Within r²SCAN molecular dynamics, one impact of a neutral 25 eV Kr atom on siloxane-terminated bare α-quartz SiO2(0001) (incident along the normal, aimed at a point 0.1 Å from the highest Si atom, on a line that passes 1.57 Å from O at the top and 1.51 Å from O 0.1 Å below the top, slab at 0 K) (remark: one trajectory, not a mean) is found to have a residual kinetic energy of the retained atoms when the run ends at 547 fs of 2.56 eV, a final ΔE_pot (t = 547 fs) of 4.53 eV and an energy dissipated by the damping representing the surrounding solid by the end of the 547 fs run of 17.29 eV.

Within r2SCAN, an O atom (bonded to 3 In and 1 Ga; 2.41 Å from the defect) at an O vacancy (charge +2; the missing O was bonded to 3 In and 1 Ga; nearest metals Ga at 2.0 Å, In at 2.3 Å, In at 2.7 Å, In at 2.8 Å and In at 3.1 Å) in amorphous In-Ga-O with In:Ga = 3:1 (remark: not checked against measurements; a learned potential made the glass; without the cell's charged background, about 0.2 eV higher per unit of positive charge; with the core hole its sign may differ) is found to have a ΔE_B(O 1s, initial state) with respect to the pristine-film O average of 0.58 eV and an initial-state O 1s core-level binding energy shift relative to the same atom in the defect-free structure of 0.46 eV.

Within r²SCAN molecular dynamics, one impact of a neutral 5 eV O atom on clean β-Si3N4 (0001) surface after reconstruction (incident along the normal, aimed at a point 0.1 Å from the highest Si atom, on a line that passes 0.10 Å from Si 0.6 Å below the top and 1.66 Å from N at the top, slab at 0 K, depths below the host's highest atom, negative above it) (remark: the total energy wasn't well conserved; one trajectory, not a mean) is found to have a potential energy gain after 1.1 fs of -0.11 eV, a potential energy gain after 9.1 fs of -0.28 eV, a potential energy gain after 16.9 fs of -0.79 eV, a potential energy gain after 24.5 fs of 0.00 eV, a potential energy gain after 28.3 fs of 3.40 eV and a potential energy gain after 40.3 fs of 1.38 eV.

wurtzite AlN co-doped with 25% Mg and 25% Hf on the cation sublattice, with the dopants filling adjacent basal planes one after another (stress-free, Al24Mg12Hf12N48 cell) was studied in HSE06, where its longitudinal bulk acoustic wave velocity along the c axis, open circuit equals 7.00 km/s.

Within PBEsol on HSE06 geometries, a Ta-on-Al substitution in alpha-Al2O3 (R-3c, #167) (charge -3, spin 1/2, about C1 symmetry, nucleus: Ta with 6 O at 2.10 to 2.24 Å, part of the defect and with the most spin) (remark: transition-metal guests' couplings missed their lab check; this charge is never the stable one; the orbital term is left out, and may be large; the isotropic part lacks core polarization) is found to have a ¹⁸¹Ta anisotropic hyperfine parameter b (A∥ = a + 2b) of -54.8 MHz.

the elementary step SiH3N(CH3)2* → N(CH3)2* + SiH3* on NiSi(111) (Ni/Si termination) precovered with 1.3 N,N'-diisopropylacetamidinate per nm² (1.54 nm² cell, iPr-amd: N,N'-diisopropylacetamidinate) was studied in rev-vdW-DF2 (remark: this method missed its lab check on clean surfaces' barriers; only an estimate, as no saddle converged), where its E_TS − E(gas-phase reactant) equals -0.43 eV.

Within RPBE on rescaled r²SCAN geometries, one Br atom captured by the Si monovacancy in TiSi2 (Cmcm, #63) (the lowest of the inequivalent Si sites, Br next to 4 Ti and 8 Si, including the vacancy's formation, Br taken from HBr with release of H2, removed Si referred to the pure element) (remark: not checked against measurements) is found to have a solution energy without ZPE correction of 3.72 eV and a dissolution energy with r2SCAN zero-point correction of 3.72 eV.

Within PBEsol, Sn4AuNi2 (R-3m, #166) (remark: not checked against measurements) is found to have a G/A (ballistic) across (0001) of 0.465 ×10¹⁵ S/m², a G/A (ballistic) across (10-10) of 0.703 ×10¹⁵ S/m², a G/A (ballistic) across (11-20) of 0.681 ×10¹⁵ S/m², a G/A (ballistic) across (10-11) of 0.702 ×10¹⁵ S/m² and an average Sharvin conductance per unit area over all plane orientations of 0.611 ×10¹⁵ S/m².

Cl diffusion along the Σ7 (111) twist grain boundary in fcc Cu was studied in r2SCAN (remark: this method missed its lab check), where its E_seg relative to the most stable bulk Cu site (negative = bound) equals -0.60 eV.

the reaction CH3C(CH)C(CH)CH3* → CH3C(C)C(CH)CH3* + H* on Al/Ru-terminated RuAl(110) was studied in RPBE//rev-vdW-DF2 (remark: not checked against measurements), where its surface reaction energy ΔE, each adsorbate in its own cell equals -0.43 eV.

Within HSE06 on r²SCAN geometries, an O atom (bonded to 1 Ga and 3 Zn; 3.58 Å from the defect) at an O vacancy holding one H (charge -1; as H on metal; the missing O was bonded to 4 Zn; nearest metals Zn at 1.7 Å, Zn at 2.0 Å, Zn at 2.3 Å, Zn at 2.7 Å and Zn at 3.3 Å) in amorphous Ga-Zn-O with Ga:Zn = 1:2 (remark: such values missed their lab check; a learned potential made the glass; it may ionize in a larger cell; metals trap two of the electrons, and in HSE06 such forms are almost never as stable as charge +1; includes a lasting rearrangement of the glass) is found to have a ¹⁷O quadrupolar coupling constant C_Q of 2.11 MHz.

Within r2SCAN, an O atom (bonded to 2 In, 1 Ga and 1 Zn; to 2 In and 1 Ga without the defect; 2.52 Å from the defect) at an O vacancy holding one H (charge -1; as H on metal; the missing O was bonded to 2 In and 2 Zn; nearest metals Zn at 1.7 Å, In at 1.8 Å, Zn at 2.0 Å, In at 2.4 Å and In at 3.5 Å) in a-In–Ga–Zn–O with cation ratio In:Ga:Zn = 2:1:3 (remark: such values missed their lab check; a learned potential made the glass; it may ionize in a larger cell; metals trap two of the electrons, and in HSE06 such forms are almost never as stable as charge +1) is found to have a ¹⁷O quadrupolar coupling constant C_Q of -4.16 MHz and an electric field gradient asymmetry parameter of 0.62.

Within r2SCAN, a Nb-on-Ti substitution in AlTi2C (P6_3/mmc, #194) (remark: not checked against measurements) is found to have a solution energy of Nb relative to bulk Nb and bulk Ti of 0.29 eV.

a Si3≡Si• dangling bond near the HfO2/Si(001) interface (0.6 Å into the Si from interface 1, the upper (001) face of Si against HfO2, total charge 0, reaction: Si-H + H2O → Si-OH + H2) was studied in r²SCAN + harmonic transition-state theory (remark: one path at one site in one model; only H's modes are counted; no tunnelling; not checked against measurements), where its forward-rate isotope ratio, H over D, at T = 125 °C equals 3.5, its forward-rate isotope ratio, H over D, at T = 400 °C equals 2.2, its H/D KIE for the reverse step at 125 °C equals 1.8 and its H/D KIE for the reverse step at 400 °C equals 1.8.

C on Ga's site with added H near the interface of Si3N4 on the polar faces of GaN (5.7 Å into the GaN from interface 1, the Ga face, (0001), of GaN against Si3N4) was studied in HISS (remark: one site in one model; the passivant doesn't stay bonded at the defect; not checked against measurements), where its energy released on binding a free H atom, with the defect in charge state +1 both before and after equals 2.66 eV, its binding energy (BE) relative to gas-phase atomic H (E_F − E_VBM = 0 in GaN, positive means bound) equals 5.48 eV and its BE w.r.t. free H atom (positive = bound, midgap E_F in GaN) equals 3.45 eV.

An O atom (bonded to 2 In and 1 Ga; 2.95 Å from the defect) at an O vacancy (charge +2; the missing O was bonded to 3 In and 1 Ga; nearest metals In at 2.3 Å, Ga at 2.4 Å, In at 2.6 Å, In at 2.8 Å and In at 3.8 Å) in amorphous In-Ga-O with In:Ga = 1:1 was studied in HSE06 on r²SCAN geometries (remark: such values missed their lab check; a learned potential made the glass), where its ¹⁷O quadrupolar coupling constant C_Q equals 5.80 MHz.

Within PBEsol on HSE06 geometries, Pt on Ti's site in tetragonal SrTiO3 (I4/mcm) (charge +1, spin 1/2, about C1 symmetry, nucleus: Pt with 6 O at 1.93 to 1.99 Å, part of the defect and with the most spin) (remark: transition-metal guests' couplings missed their lab check; much of the isotropic part may be the PAW potential's error; some of the distortion may be the host's own; the orbital term is left out, and may be large) is found to have an isotropic hfcc for ¹⁹⁵Pt of -522 MHz.

A Ga atom (bonded to 4 O; 3.66 Å from the defect) at an O vacancy (charge +2; the missing O was bonded to 3 Ga; nearest metals Ga at 2.7 Å, Ga at 2.7 Å, Ga at 3.3 Å, Zn at 3.3 Å and Ga at 3.3 Å) in amorphous Ga-Zn-O with Ga:Zn = 2:1 was studied in r2SCAN (remark: not checked against measurements; a learned potential made the glass; without the cell's charged background, about 0.2 eV higher per unit of positive charge; with the core hole its sign may differ), where its ΔE_B(Ga 1s, initial state) with respect to the pristine-film Ga average equals 0.20 eV and its initial-state Ga 1s core-level binding energy shift relative to the same atom in the defect-free structure equals 0.12 eV.

W on Ge's site in rutile GeO2 (P42/mnm) (charge +2, no free-carrier scattering, averaged over directions) was studied in HSE06 (partly with r²SCAN force constants) + T-matrix and Boltzmann transport (remark: the same calculation in r2SCAN missed its lab check on dopants that give free carriers; the defect's scattering is probably a little low), where its lattice heat conductivity for 1 × 10¹⁷ defects per cubic centimetre at 300 K equals 52.4 W/m·K, its lattice component of the thermal conductivity at 300 K with 1 × 10¹⁸ defects per cm³ equals 52.0 W/m·K, its 300 K lattice thermal conductivity at a defect density of 1E19 cm-3 equals 49.0 W/m·K, its k_ph (300 K, defect conc. 1e20 cm⁻³) equals 35.5 W/m·K and its κ_L at 300 K with 1 × 10²¹ defects/cm³ equals 15.4 W/m·K.

B diffusion in tetragonal WSi2 from the subsurface toward the Si-terminated (112) facet (1.2 B atoms/nm², from its most stable site up to 2.15 Å deep to that on the surface) was studied in r²SCAN+rVV10 + harmonic transition-state theory on rescaled rev-vdW-DF2 geometries and vibrations (remark: not checked against measurements), where its log₁₀ rate constant (s⁻¹) at 200 °C equals 4.5, its log₁₀ rate constant (s⁻¹) at 300 °C equals 6.0 and its log₁₀ rate constant (s⁻¹) at 400 °C equals 7.1.

interstitial H near the interfaces of ZrO2 over SiO2 on Si(001) (2.1 Å into the amorphous SiO2 from interface 2, the first interface of SiO2 with ZrO2, bonded to 1 O at charge +1, bonded to 1 Zr at charge -1, Fermi level at the VBM of Si, against H2 molecules) was studied in HSE06 (remark: one site in one model; not checked against measurements), where its E_form(q = +1) equals -0.28 eV, its E_form(q = 0) equals 2.37 eV and its E_form(q = -1) equals 0.77 eV.

Within rev-vdW-DF2, AlCl2 adsorbed on Rh(111) precovered with 9.9 AlCl per nm² (1.01 nm² cell) (remark: this method missed its lab check on clean surfaces; an adsorbed state may be short-lived) is found to have a formation energy referenced to solid Al and gas-phase HCl and H2 of -2.53 eV.

Within r²SCAN + T-matrix, a Mn-on-Si substitution in 3C-SiC (neutral, 3 unpaired electrons) (remark: not checked against measurements; leaves out scattering by the defect's spin or reorientation; rough, as its electronic state depends on the k-points; rough, as an atom is too loosely held to be harmonic; sensitive to a small gap between the defect's levels) is found to have a lowest phonon scattering resonance frequency (sharp or broad) from phase-shift analysis of 1.3 THz.

A surface P atom (bonded to 3 In, and to Si of the adsorbate; 0.4 Å below the adsorbate-free surface's top heavy atom) beside reacted SiH2Cl2 (split into ClH2Si (on P) and Cl (on In)) on clean InP(110) surface (coverage 0.68 per nm²) was studied in r²SCAN ΔSCF on r²SCAN+rVV10 geometries (remark: its lab check passed, but had no case like this; other products may be lower), where its P 2p3/2 binding energy (referenced to the vacuum level of the adsorbate-free surface, calibrated to one measured line) equals 133.95 eV, its P 2p3/2 core-level shift with respect to the substrate line equals 0.63 eV, its initial-state P 2p3/2 chemical shift referenced to the substrate signal equals 0.27 eV and its final-state term of ΔE_B(P 2p3/2) relative to the substrate peak equals 0.36 eV.